Computed values

According to ωB97M-V//r2SCAN+rVV10, the reaction O-H* + BCl3 → O-BCl2* + HCl on amorphous SiO2 surface bearing 4.1 OH groups per nm² (1.45 nm² supercell) (remark: r2SCAN+rVV10 missed its lab check on barriers; one patch of a glass that a learned potential made; the slab has a lower form) has a transition-state energy relative to the adsorbed state of 0.37 eV and a ΔE_TS (vs. separated reactants) of -0.43 eV.

At the r2SCAN+rVV10 level, the etch step (*Si)SiHF2 → *SiF + SiHF(g) (SiHF leaving) on Si(111) with one H on each top Si atom (1.15 nm² surface cell) (remark: this method missed its lab check on barriers; the products lie above the transition state; the saddle covers only part of the step; the saddle may be that of another motion) shows a reaction barrier of 2.53 eV and an overall energy barrier, desorption included (largest energy rise from any state to any later state) of 2.95 eV.